Computed values

compound; symmetry; functional; remark; result
ordered Mg0.75Zn0.25O; P4/mmm; SevenNet-l3i5 (machine-learned potential); -; volume 10 Å³/atom
MgZrPdAl intermetallic; F-43m; PET-OMat-S (machine-learned potential); -; formation energy -0.5 eV/atom
ZnLiAu4Cd2Ba2; C222; HISS; doubtful; density of states within about 0.2 eV of the Fermi level 0.364 states/eV per atom
Hg3CdSSeTe2; Cm; r²SCAN; -; volume 31 Å³/atom